| formula | system | functional | remark | result |
|---|---|---|---|---|
| Σ51 (772)[1-10] symmetric tilt grain boundary in bcc Nb | - | PBEsol + Landauer transport | the same calculation in r2SCAN missed its lab check | AR 0.593 fΩ m²; mean electron reflectance 52.7 %; G/A (Landauer) 0.8895 ×10¹⁵ S/m² |
| the (22-43) twin boundary in WC-type MoP | - | LAK + Landauer transport | the same calculation in r2SCAN missed its lab check on pure metals' clean boundaries | AR 2.25 fΩ m²; mean electron reflectance 59.8 %; G/A (Landauer) 0.2654 ×10¹⁵ S/m² |
| Σ11 (995)/(-3 -3 13)[1-10] asymmetric tilt grain boundary in fcc Al | - | PBEsol + Landauer transport | the same calculation in r2SCAN missed its lab check; a lower structure may exist | AR 0.354 fΩ m²; R̄ (incident from (995) grain) 33.2 %; R̄ (incident from (-3 -3 13) grain) 35.9 %; G/A (Landauer) 0.9772 ×10¹⁵ S/m² |
| Σ53 (950)[001] symmetric tilt grain boundary in bcc Ta | - | r²SCAN + Landauer transport | this method missed its lab check; may depend on the cell's size | AR 0.684 fΩ m²; mean electron reflectance 54.4 %; G/A (Landauer) 0.7949 ×10¹⁵ S/m² |
| 3.3 O atoms/nm² at the interface between CsCl-type RuSi(110) and CsCl-type RuSi(110) | sequence from the lowest layer up, close-packed atomic rows parallel to each other | r²SCAN + Landauer transport | this method missed its lab check on sharp joins of pure metals; an idealized interface; a lower structure may exist | AR 3.29 fΩ m²; mean electron reflectance 58.5 %; G/A (Landauer) 0.1781 ×10¹⁵ S/m² |
| C11b MoSi2(110)/H/C11b MoSi2(110) junction with 7.1 H atoms/nm² | sequence from the lowest layer up, close-packed atomic rows parallel to each other | LAK + Landauer transport | the same calculation in r2SCAN missed its lab check on sharp joins of pure metals; an idealized interface; sensitive to the cell, as the crystal has few channels; a lower structure may exist | AR 14.8 fΩ m²; mean electron reflectance 60.7 %; G/A (Landauer) 0.04097 ×10¹⁵ S/m² |
| the Σ11 (441)/(-2-25)[1-10] asymmetric tilt grain boundary in CsCl-type RuAl | - | PBEsol + Landauer transport | the same calculation in r2SCAN missed its lab check on pure metals' clean boundaries | AR 1.24 fΩ m²; R̄ (incident from (441) grain) 63.1 %; R̄ (incident from (-2-25) grain) 62.6 %; G/A (Landauer) 0.5068 ×10¹⁵ S/m² |
| the (22-43)[1-100] symmetric tilt grain boundary in hcp Re | - | PBEsol with spin–orbit coupling + Landauer transport | the same calculation in r2SCAN missed its lab check | AR 1.17 fΩ m²; mean electron reflectance 53.1 %; G/A (Landauer) 0.4542 ×10¹⁵ S/m² |
| the Os-rich antiphase boundary on (1 1 1) with displacement vector 1/2[1 -1 1] in CsCl-type OsAl | - | PBEsol with spin–orbit coupling + Landauer transport | the same calculation in r2SCAN missed its lab check on pure metals' clean boundaries | AR 3.08 fΩ m²; mean electron reflectance 79.2 %; G/A (Landauer) 0.2575 ×10¹⁵ S/m² |
| the Σ59 (553)[1-10] symmetric tilt grain boundary in bcc W | - | PBEsol with spin–orbit coupling + Landauer transport | the same calculation in r2SCAN missed its lab check | AR 1.72 fΩ m²; mean electron reflectance 57.4 %; G/A (Landauer) 0.3340 ×10¹⁵ S/m² |
| hcp-Ti(0001)/CsCl-type-RuAl(110) interface | sequence from the lowest layer up, 10:6 near-coincidence of surface cells, strains within 0.8%, 19° rotation between one crystal's close-packed rows and the next's | r²SCAN + Landauer transport | this method missed its lab check on sharp joins of pure metals; an idealized interface; may not be converged | AR 3.74 fΩ m²; average reflection probability R for electrons incident from the lower Ti side 69.7 %; mean backscattering probability for electrons from the upper RuAl 84.9 %; G/A (Landauer) 0.2064 ×10¹⁵ S/m² |
| the (32-52) twin boundary in hcp Hf | - | r²SCAN + Landauer transport | this method missed its lab check; a lower structure may exist; may depend on the cell's size | AR 2.53 fΩ m²; mean electron reflectance 56.7 %; G/A (Landauer) 0.2238 ×10¹⁵ S/m² |
| the Σ37 (610)[001] symmetric tilt grain boundary in rock-salt TiN | - | r²SCAN + Landauer transport | this method missed its lab check on pure metals' clean boundaries; may not be converged | AR 1.63 fΩ m²; mean electron reflectance 65.1 %; G/A (Landauer) 0.4008 ×10¹⁵ S/m² |
| Σ65 (810)[001] symmetric tilt grain boundary in fcc Rh | - | PBEsol + Landauer transport | the same calculation in r2SCAN missed its lab check | AR 0.237 fΩ m²; mean electron reflectance 35.8 %; G/A (Landauer) 1.514 ×10¹⁵ S/m² |
| fcc Cu(111) / one sheet of graphene / fcc Cu(111) junction | listed from the bottom up, strained by up to 1.3%, close-packed rows parallel, the two leads aligned, taking the sheet's zigzag rows | LAK + Landauer transport | the same calculation in r2SCAN missed its lab check on sharp joins of pure metals; an idealized interface | AR 26.0 fΩ m²; mean electron reflectance 96.7 %; G/A (Landauer) 0.03722 ×10¹⁵ S/m² |
| the complex stacking fault on (1 1 1) with displacement vector 1/6[1 1 -2] in L12 Al3Lu | - | LAK + Landauer transport | the same calculation in r2SCAN missed its lab check on pure metals' clean boundaries | AR 1.03 fΩ m²; mean electron reflectance 35.8 %; G/A (Landauer) 0.3465 ×10¹⁵ S/m² |